{"compound": "CaCu4P2", "space_group": "R-3m", "method": "rMS-RPBEl", "density of states N(E) averaged over approximately E_F ± 0.2 eV [states/eV per atom]": 0.203}
{"compound": "Zr5V", "space_group": "C2/m", "method": "r2SCAN", "density of states N(E) averaged over approximately E_F ± 0.2 eV [states/eV per atom]": 1.484}